Crystal	Symmetry	System	Method	Remark	Change in relaxed work of separation per Ru atom (bulk-to-surface segregation energy, negative if embrittling) [eV]	Relative change in relaxed W_sep vs. the pure crystal [%]
Rh	Fm-3m	cleavage fracture on a (111) plane decorated with Ru_Rh substitutional defects, 4.0 Ru atoms/nm² (1 per 4 primitive surface cells), charge-neutral supercell, cleaved between atomic layers 2.19 Å apart	PBEsol on rescaled r2SCAN geometries	the same calculation in r2SCAN missed its lab check; may be of another magnetic state	0.26	3.4